Formula	Method	Remark	Hopping barrier along the step's foot [eV]	Ehrlich-Schwoebel barrier by a hop (descent saddle less terrace saddle) [eV]
lone aluminum adatom at an A step on Al(111) whose edge has titanium in every second site	r²SCAN+rVV10	this method missed its lab check on barriers; the slab's magnetism may be an artefact; the added element's arrangement is assumed	0.654	0.221